At the PBE0-D3(BJ) on r²SCAN+rVV10 geometries level, a-SiOCN (11 at.% H, Si$_{40}$O$_{40}$N$_{18}$C$_{10}$H$_{14}$ supercell) (based on 5 structures with 122 atoms each) (remark: the glass is a bond-switching model) shows a calculated median separation of the highest occupied and lowest unoccupied states at Γ, including tail states of 6.46 eV.

At the r²SCAN+rVV10 + spin-orbit coupling level, a free-standing 2H-MoTe$_2$ monolayer containing N_Te next to V_Te in the opposite Te sublayer (remark: such values missed their lab check) shows a (-/2-) level relative to the valence band maximum of 1.67 eV, a (-/2-) level's depth below the conduction band minimum of -0.63 eV and an ε(-1/-2) vs. vacuum of -3.27 eV.